PBEsol gives FeAg2Cu [P4/mmm, #123] an average volume per atom of 14 Å³/atom.

PBEsol gives GaBAl4N6 [Cm, #8] an electron band mass of 0.38 m₀.

PBEsol gives ZrVB4 [P6/mmm, #191] (on the lattice of TaVB4) an electronic density of states near the Fermi level (within about 0.2 eV) of 0.284 states/eV per atom, an isotropically averaged Drude plasma energy of 5.965 eV, an in-plane Drude plasma frequency of 6.234 eV, a bare c-axis plasma frequency ωp,c of 5.386 eV, a ρ0λ averaged over transport directions of 8.772 10⁻¹⁶ Ω m² and a product of resistivity and electron mean free path in the ab plane of 8.015 10⁻¹⁶ Ω m².

PBEsol predicts that AuAl [P-6m2, #187] has an average volume per atom of 18 Å³/atom.